{"formula": "La-Ir compound La3Ir2", "sg": "No. 148", "xc": "linear response in LDA", "largest Stoner factor": 0.62}
{"formula": "hafnium zirconium nitride HfZr5N5", "sg": "No. 12", "case": "dilute solid solution of phosphorus", "xc": "r2SCAN", "heat of solution of P [eV]": -0.87, "heat of solution of P at saturation [eV]": 2.52, "change of volume by one atom of P [Å³]": 13.7}